{"formula": "rhombohedral Ti₂TaRu₄Al", "sg": "R3m, rhombohedral", "xc": "DFT (PBEsol)", "electronic density of states near the Fermi level (within about 0.4 eV) [states/eV per atom]": 0.179}
{"formula": "trigonal SrCa₃Zn₈", "sg": "P3m1, trigonal", "case": "neutral strontium on the calcium site (next to 3 Ca, 1 Sr and 12 Zn), calculated in a cell of 36 atoms", "xc": "HSE06 hybrid DFT", "electronic density of states near the Fermi level (within about 0.4 eV) [states/eV per atom]": 0.380}
{"formula": "cubic ScZrCoZn", "sg": "F-43m, cubic", "case": "hafnium at the scandium position, 1 out of 8", "xc": "HSE06 hybrid DFT", "electronic density of states near the Fermi level (within about 0.4 eV) [states/eV per atom]": 0.451, "spin polarization ratio near the Fermi energy [%]": 18.79, "total magnetic moment per cell [μB]": 5.605, "largest atomic spin magnetic moment [μB]": 1.881}
{"formula": "In2Ga2S3Te3", "case": "P substituting for S (site 1 of 3) in a sheet, 1 in 6", "xc": "SCAN+rVV10", "remark": "doubtful: it includes the strain energy of another functional's geometry", "ΔE_sub [eV]": 1.62}
{"formula": "hexagonal Pt₂B", "sg": "P6₃/mmc, hexagonal", "case": "lithium at the platinum position, 1 out of 16", "xc": "r2SCAN meta-GGA", "electronic density of states near the Fermi level (within about 0.4 eV) [states/eV per atom]": 0.414}
{"formula": "trigonal TaMo₂N₃", "sg": "P-31m, trigonal", "xc": "DFT (PBEsol)", "E_form [eV per atom]": -0.78}
{"formula": "hexagonal Sc₂Co₁₂P₇", "sg": "P-6, hexagonal", "xc": "PBEsol+DMFT", "largest paramagnetic-state d-shell local moment at long times [μB]": 0.342, "maximum instantaneous local moment of a d shell [μB]": 1.424}
{"formula": "NbMo3As6", "sg": "Cm", "xc": "DFT (PBEsol)", "E_form [eV per atom]": -0.37}
{"formula": "cubic Lu₂Ir₂O₇", "sg": "Fd-3m, cubic", "xc": "HSE06 hybrid DFT", "remark": "doubtful: the cell isn't fully relaxed", "electronic density of states near the Fermi level (within about 0.4 eV) [states/eV per atom]": 0.326}
{"formula": "Ca8Sb5Te", "sg": "I-4", "case": "Pb substituting for Sb (site 1 of 2), 1 in 10", "xc": "BEEF-vdW", "remark": "doubtful: the average over energy may be far from the value at the Fermi level itself, and can even change the other way", "electronic density of states near the Fermi level (within about 0.4 eV) [states/eV per atom]": 0.353}
{"formula": "(010)-oriented orthorhombic Ca₂VO₄ surface", "sg": "Pbam, orthorhombic", "case": "thickness t = 9.2 Å", "xc": "LDA+U", "magnetic moment per atom [μB/atom]": 0.14}
{"formula": "(010)-oriented monoclinic Cd₃ZnS₃Se surface", "sg": "Cm, monoclinic", "case": "thickness t = 8.1 Å", "xc": "HISS", "calculated energy gap [eV]": 3.29}
{"formula": "CuC4N2H4Cl2", "case": "sheet", "xc": "r2SCAN+D3(BJ)-ATM", "largest atomic spin magnetic moment [μB]": 0.611}
{"formula": "tetragonal Hf₂GaBi₃", "sg": "P-4m2, tetragonal", "case": "neutral interstitial oxygen, 24-site supercell, all Δμ = 0 relative to the elemental phases", "xc": "DFT (PBEsol)", "energy of formation [eV]": -3.03}
{"formula": "ZrPd6Zn", "sg": "P4/mmm", "case": "neutral Zn-on-Pd antisite (site 2 of 2), 32-atom cell", "xc": "HSEsol", "electronic density of states near the Fermi level (within about 0.4 eV) [states/eV per atom]": 0.269}
{"formula": "trigonal MgYAlGe₂", "sg": "P3m1, trigonal", "xc": "r2SCAN meta-GGA", "electronic density of states near the Fermi level (within about 0.2 eV) [states/eV per atom]": 0.127}